Simulation summary

PBEsol + SOC + Landauer transport predicts that the fcc Ir(111) / 7 atomic planes of hcp Ti(0001) / fcc Ir(111) junction (listed from the bottom up, matched at 16:13:16 surface cells, strained by up to 1.8%, each crystal's close-packed rows turned from the last one's by 14° then 14°, the two leads twinned) (remark: the same calculation in r2SCAN missed its lab check on sharp joins of pure metals; an idealized interface) has a specific resistance of 3.63 fΩ m², a mean electron reflection probability of 87.1 % and a Landauer conductance per area of 0.2399 ×10¹⁵ S/m².

r2SCAN + Landauer transport predicts that the Σ51 (1 1 10)[1-10] symmetric tilt grain boundary in bcc Ta (remark: this method missed its lab check) has a specific resistance of 0.571 fΩ m², a mean electron reflection probability of 50.2 % and a Landauer conductance per area of 0.8797 ×10¹⁵ S/m².

r2SCAN + Landauer transport predicts that the C54 TiSi$_2$(001) homojunction with 11.9 F at./nm² at the interface (layers listed bottom to top, close-packed rows aligned, a < b < c setting) (remark: this method missed its lab check on sharp joins of pure metals; an idealized interface; a lower structure may exist) has a specific resistance of 16.6 fΩ m², a mean electron reflection probability of 89.9 % and a Landauer conductance per area of 0.05417 ×10¹⁵ S/m².

r2SCAN + Landauer transport predicts that the fcc Cu(111) / Mo-terminated A15 Mo3Si(001) junction (listed from the bottom up, matched at 17:4 surface cells, strained by up to 1.9%, each crystal's close-packed rows turned from the last one's by 7°) (remark: this method missed its lab check on sharp joins of pure metals; an idealized interface; a lower structure may exist) has a specific resistance of 1.91 fΩ m², a mean electron reflection probability (incident from the lower Cu) of 69.9 %, a mean electron reflection probability (incident from the upper Mo3Si) of 58.0 % and a Landauer conductance per area of 0.3356 ×10¹⁵ S/m².